Computed values

LMBJ predicts that Cd6S5Se in C222 has an average electron effective mass of 0.24 m_e. TASK predicts that NaLi2YP2 in P-3m1 has an average electron effective mass of 0.48 m_e. GAM predicts that B3N2P in I-4m2 has an average electron effective mass of 0.48 m_e. PBEsol predicts that ZnIn2S2Se2 in P1 has an average electron effective mass of 0.14 m_e. LDA predicts that SrMg2As2 in I4/mmm has an average electron effective mass of 0.26 m_e. LDA gives MgCd2ZnS2O2 in Pm an average electron effective mass of 0.16 m_e. PBEsol predicts that AgCdPO4 in I-4 has an average electron effective mass of 0.40 m_e. OFR2 predicts that Cs3NaAu2AsP in Pm has an average electron effective mass of 0.44 m_e. LDA gives Cs3La3Te2S4 in P1 (remark: doubtful) an average electron effective mass of 0.72 m_e. TASK predicts that Mg4ZnO5 in R-3m has an average electron effective mass of 0.49 m_e. r2SCAN gives Cd2Si3GeO10 in P-1 an average electron effective mass of 0.36 m_e. LDA predicts that SrCaNBr in P2/m (remark: doubtful) has an average electron effective mass of 0.53 m_e.